First-principles data

1. MoC (space group P-6m2), dissolved Hf, rich limits set by the pure elements or spontaneous vacancies, ignoring other compounds: RPBE on r2SCAN geometries (remark: the same calculation in r2SCAN missed its lab check) equilibrium Ea for Mo-vacancy-assisted diffusion from the ground-state site, Mo-rich 8.10 eV, Q (V_Mo mechanism, equilibrium, C-rich, from the most stable site) 7.73 eV